Calculated properties

Q: What does PBEsol give for ordered Sn1.5GeSi0.5N4 (R3m, rhombohedral) (at a pressure of 3 GPa)?
A: The theoretical lowest direct band-gap energy E_dir is 0.766 eV.

Q: What does r2SCANh give for zinc-blende AlP ((110) biaxial strain, ε∥ = +1%, ε⊥ = 0)?
A: The theoretical lowest direct band-gap energy E_dir is 4.261 eV, the energy difference ΔE with respect to the unstrained lattice is 2.684 meV per atom and the mean biaxial stress (tension positive) is 2.175 GPa.
In experiments on unstrained AlP (zincblende, F-43m), the smallest direct gap is 3.63 eV (4 K, optical).

Q: What does HSE06 give for Cu2Be (I4/mmm, tetragonal) (in the unit cell of BeAu2)?
A: The electronic DOS in a window of about ±0.2 eV centered on the Fermi energy is 0.267 states/eV per atom and the ⟨vF⟩ is 10.57 10⁵ m/s.

Q: What does HSE06 give for Zn6SeTe5 (P3m1, trigonal)?
A: The CBM effective mass is 0.16 m_0.